TiNbC2 (space group R-3m), neutral Nb-on-Ti antisite, 28-atom cell by r²SCAN -> mean outward relaxation of the nearest neighbours around the defect 0.021 Å, maximum host-atom displacement Δr_max 0.021 Å